With r2SCAN+rVV10, we obtain for Ba8PdN2 (C2/m) a plasma energy ħω_p of 1.27 eV, an rms Fermi velocity ⟨v_F²⟩^(1/2) of 2.62 ×10⁵ m/s, a resistivity–mean free path product (ρλ) of 87.6 ×10⁻¹⁶ Ω m², a min. plasma freq. of 0.95 eV, an ωp,max of 1.63 eV and a best-axis ρλ of 58.7 ×10⁻¹⁶ Ω m².

With r²SCAN, we obtain for PdFr₃H₅ (P4/mbm) an electron DOS mass mde of 1.5 m0, an effective density of states for electrons at room temperature of 4.6e+19 cm^-3, a ΔE to next CB of 0.00 eV, an effective mass of holes of 0.68 m0, a mdh* of 0.65 m0 and a valence-band effective DOS at room temperature of 1.3e+19 cm^-3.

Calculations on Au₅Pd₃ (Cmmm) with r²SCAN yield a maximum ρλ over the transport axes of 11.7 ×10⁻¹⁶ Ω m².

Calculations on Eu3P3N7 (P2/c) with r²SCAN yield an effective mass of electrons of 1.40 m0.